First-principles data

1. 3C-SiC in F-43m, gold at the silicon position (Au(Si)), 3C polytype, charge -1, spin 1, about C3v symmetry, nucleus: Si with 4 C at 1.83 to 1.89 Å, 3.16 Å from the atom with the most spin, mean of 3 alike: DD-PBE0 on HSE06 geometries (remark: the ground state is unsure; the isotropic part lacks core polarization) ²⁹Si isotropic hyperfine coupling constant 7.58 MHz, anisotropic HF interaction constant b for ²⁹Si (defined by A∥ = a + 2b) 0.16 MHz
2. diamond cubic Si, bismuth–selenium defect pair (Bi(Si)–Se(Si)), lowest-energy structure taken separately for each charge: DFT (r2SCAN) (+1/0) thermodynamic transition level above the valence band edge 0.64 eV, ∂(ε(+1/0) − E_VBM)/∂P -6 meV/GPa, pressure coefficient of the (+1/0) transition level relative to the conduction band, as depth below the CBM -12 meV/GPa
3. 4-atom Re cluster on hydroxylated α-Al2O3(0001), with 15.3 bridging OH per nm², most stable configuration found, no reaction with the surface: DFT (PBEsol) (remark: the same calculation in r2SCAN+rVV10 missed its lab check; may include a change of the surface itself) detachment energy of one atom to an isolated adatom 5.61 eV
4. Al(N(CH3)2)3 adsorbed on Al-terminated θ-CuAl2(001) precovered with 21.9 Cu per nm², slab area 1.83 × 10⁻¹⁴ cm² per cell: rev-vdW-DF2 (remark: this method missed its lab check on clean surfaces; the surface itself rearranges; the layer has a lower arrangement that the search missed; the layer is metastable) E_ads (negative if bound) -2.98 eV, coverage-induced change in adsorption energy from the clean surface (positive if weaker) -0.29 eV
5. rock-salt PbSe in Fm-3m, Ru on Pb's site: DD-RSH-CAM (remark: this method missed its lab check on levels) E_ZPL (hole capture, initial charge 0) 0.27 eV, reorganisation energy λ for hole capture by a centre of charge 0 0.16 eV
6. non-crystalline HfO2 layer over a non-crystalline SiO2 underlayer, Si atom (bonded to 4 O at 1.57 to 1.64 Å; bonded to the added O; 0.3 Å into the amorphous SiO2 from the interface) at interstitial O (charge -2; 1.1 Å into the amorphous HfO2 from the interface) in a stack: PBEsol ΔSCF on HSE06 geometries (remark: atoms' shifts narrowly missed their lab check; one small model of the interface; the frozen core made Si's shifts 12% too large in test molecules) E_B − ⟨E_B⟩ for Si 2p (average taken inside the amorphous SiO2 without the defect) -1.81 eV, initial-state contribution to the Si 2p core-level shift relative to the mean line position inside defect-free amorphous SiO2 -1.39 eV, core-hole screening part of the silicon 2p XPS peak shift from the mean position inside the defect-free amorphous SiO2 layer -0.42 eV
7. amorphous InGaZnO_x (In/Ga/Zn molar ratio 1/2/1), H atom (of a hydroxyl; nearest O at 0.972 and 2.21 Å; its O has In at 2.15 Å (which has 6 O), In at 2.36 Å (6 O), In at 2.47 Å (6 O)) at interstitial H (charge -1; as a hydroxyl; nearest metals In at 2.7 Å, In at 2.9 Å, Ga at 3.1 Å, Ga at 3.2 Å and In at 3.2 Å): DFT (r2SCAN) (remark: such values missed their lab check, which had only other elements; a learned potential made the glass; metals trap two of the electrons, and in HSE06 such forms are almost never as stable as charge +1; includes a lasting rearrangement of the glass) C_Q (e²qQ/h) of ²H 0.278 MHz, asymmetry parameter η of the electric field gradient tensor 0.00
8. reaction Al(CH3CH(CH2)CH3)* + H* → Al* + CH3CH(CH3)CH3* on Al/Cu-terminated η2-CuAl(001) (axes b < c < a): RPBE//rev-vdW-DF2 (remark: a lower minimum lies just before the saddle) activation energy relative to the separately adsorbed reactants 1.36 eV
9. amorphous In-Zn oxide (In:Zn = 2:1), O atom (bonded to 3 In; 2.93 Å from the defect) at an O vacancy (charge 0; the missing O was bonded to 2 In and 1 Zn; nearest metals In at 1.5 Å, In at 1.9 Å, Zn at 2.1 Å, Zn at 3.6 Å and In at 3.6 Å): DFT (r2SCAN) (remark: such values missed their lab check; a learned potential made the glass; includes a lasting rearrangement of the glass) nuclear quadrupole coupling constant C_Q of ¹⁷O 4.42 MHz, asymmetry parameter η of the electric field gradient tensor 0.22
10. zinc-blende GeSi in F-43m, S on Ge's site, ordered model, neutral: DFT (PBEsol) (remark: rough, as its electronic state depends on the k-points; the force constants are rough) S–Si stretching force constant for the 4 nearest Si neighbors 1.0 eV/Å²
11. antipolar Pbca-HfO2 with 12.5% of the host cations replaced by scandium and 3.12% of the oxygen sites left vacant to compensate, Hf28Sc4O62 SQS supercell, one configuration, matched to the polar phase's (111) plane at +2% biaxial strain, own lowest-energy orientation: r2SCAN+rVV10 cell volume per cation 33.80 Å3, mean in-plane stress (tensile positive) 7.3 GPa
12. an extra Co atom in amorphous MgAl2O4, mean over cells' lowest sites: DFT (r2SCAN) (remark: not checked against measurements; a learned potential made the glass) (+2/+1) thermodynamic transition level above the valence band edge 2.04 eV, (+1/0) thermodynamic transition level above the valence band edge 3.47 eV, acceptor ionization energy (0/-1) 3.62 eV
13. monoclinic HfO2 in P21/c, Y on Hf's site next to interstitial Li, charge -1, spin 1/2, about C1 symmetry, nucleus: Hf with 7 O at 2.08 to 2.26 Å, 3.21 Å from the atom with the most spin: r2SCAN on HSE06 geometries (remark: hardly checked against measurements for such a metal; this charge is never the stable one; the orbital term is left out, and may be large; the isotropic part lacks core polarization) ¹⁷⁷Hf isotropic hyperfine parameter a_iso -21.6 MHz, axial part (A∥ − A_iso)/2 of the ¹⁷⁷Hf hyperfine tensor 4.94 MHz
14. P21/c Hf0.5Zr0.5O2 with 3.12% of the cations replaced by Zn and 3.12% by W, stress-free, Hf15Zr15ZnWO64 SQS supercell, one configuration: hybrid DFT (HSE06) (remark: not checked against measurements) theoretical band gap (counting any defect levels) 3.84 eV
15. α-quartz SiO2 in P3221, P on Si's site next to a vacancy of Si, net spin 0 μB at charge -1 and 1 μB at charge -2: DD-r2SCAN (remark: a lower electronic state was found; one charge is never the lowest (negative U); other motions may carry the capture; one vibration describes it poorly; such barriers missed their lab check, and real ones can be far lower) hole capture barrier from Marcus theory (initial charge state -2) 0.20 eV
16. free-standing (010) nanosheet of β-Ga2O3 (C2/m) containing 10 layers of cations, H2O adsorbed on both surfaces at 2 per 69 Å² each, indexed to lattice parameters 12.2, 3.0 and 5.8 Å: r2SCAN+rVV10 (remark: not checked against measurements; sensitive to the arrangement of H) average cation–OH bond length for OH coordinated to 2 cations on the higher-vacuum-level face 1.92 angstrom, mean q_Bader of OH bound to 2 cations (face with higher E_vac) -0.63 e